Q: What does binary-encounter-Bethe (BEB) theory on Hartree-Fock orbitals with an ωB97M-V threshold give for gaseous SiH2(NHtBu)2 (name: bis(tert-butylamino)silane (BTBAS)) (remark: not checked against measurements)?
A: The peak total electron-impact ionization cross section is 28.9 Å² and the electron energy at the peak of the ionization cross section is 76 eV.

Task: estimate the binary-encounter-Bethe (BEB) theory on Hartree-Fock orbitals with an ωB97M-V threshold result for gaseous GeH2(SiH3) (name: dihydrido(silyl)germanium) (remark: not checked against measurements).
Answer: peak total electron-impact ionization cross section 9.08 Å² and electron energy at the peak of the ionization cross section 56 eV

Q: What does binary-encounter-Bethe (BEB) theory on Hartree-Fock orbitals with an ωB97M-V threshold give for gaseous ZrH (name: zirconium monohydride) (remark: not checked against measurements; Hartree-Fock's electronic state may differ from DFT's; a ground state's spin is unsure)?
A: The peak total electron-impact ionization cross section is 7.34 Å² and the electron energy at the peak of the ionization cross section is 46 eV.

Task: estimate the binary-encounter-Bethe (BEB) theory on Hartree-Fock orbitals with an ωB97M-V threshold result for gaseous iPr-fmd (name: the neutral radical of the N,N'-diisopropylformamidinato ligand).
Answer: peak total electron-impact ionization cross section 20.8 Å²

Q: What does binary-encounter-Bethe (BEB) theory on Hartree-Fock orbitals with an ωB97M-V threshold give for gaseous MoOCl(OtBu) (name: (tert-butoxo)chlorooxomolybdenum) (remark: not checked against measurements; Hartree-Fock's electronic state may differ from DFT's)?
A: The peak total electron-impact ionization cross section is 19.4 Å² and the electron energy at the peak of the ionization cross section is 82 eV.

Task: estimate the binary-encounter-Bethe (BEB) theory on Hartree-Fock orbitals with an ωB97M-V threshold result for gaseous AsCl2 (name: arsenic dichloride) (remark: not checked against measurements).
Answer: peak total electron-impact ionization cross section 9.83 Å² and electron energy at the peak of the ionization cross section 66 eV

Q: What does binary-encounter-Bethe (BEB) theory on Hartree-Fock orbitals with an ωB97M-V threshold give for gaseous YMe2(OH) (name: hydroxodimethylyttrium) (remark: not checked against measurements; Hartree-Fock's electronic state may differ from DFT's)?
A: The peak total electron-impact ionization cross section is 13.0 Å² and the electron energy at the peak of the ionization cross section is 72 eV.

Task: estimate the binary-encounter-Bethe (BEB) theory on Hartree-Fock orbitals with an ωB97M-V threshold result for gaseous Pt(CO)2(NH3) (name: amminedicarbonylplatinum) (remark: not checked against measurements; Hartree-Fock's electronic state may differ from DFT's).
Answer: peak total electron-impact ionization cross section 14.8 Å² and electron energy at the peak of the ionization cross section 84 eV

Task: estimate the binary-encounter-Bethe (BEB) theory on Hartree-Fock orbitals with an ωB97M-V threshold result for gaseous CF3CH2OCF2CHF2 (name: 1,1,2,2-tetrafluoroethyl 2,2,2-trifluoroethyl ether).
Answer: peak total electron-impact ionization cross section 13.9 Å²

Q: What does binary-encounter-Bethe (BEB) theory on Hartree-Fock orbitals with an ωB97M-V threshold give for gaseous [NbF5]2 (name: niobium pentafluoride dimer) (remark: not checked against measurements; its ionization threshold is unsure; Hartree-Fock's electronic state may differ from DFT's)?
A: The peak total electron-impact ionization cross section is 15.2 Å² and the electron energy at the peak of the ionization cross section is 129 eV.

Task: estimate the binary-encounter-Bethe (BEB) theory on Hartree-Fock orbitals with an ωB97M-V threshold result for gaseous Ta(NtBu)(NMe2)2 (name: (tert-butylimido)bis(dimethylamido)tantalum) (remark: not checked against measurements; Hartree-Fock's electronic state may differ from DFT's).
Answer: peak total electron-impact ionization cross section 33.1 Å² and electron energy at the peak of the ionization cross section 74 eV

Task: estimate the binary-encounter-Bethe (BEB) theory on Hartree-Fock orbitals with an ωB97M-V threshold result for gaseous Ti(OMe)3 (name: trimethoxotitanium) (remark: not checked against measurements; Hartree-Fock's electronic state may differ from DFT's).
Answer: peak total electron-impact ionization cross section 16.3 Å² and electron energy at the peak of the ionization cross section 86 eV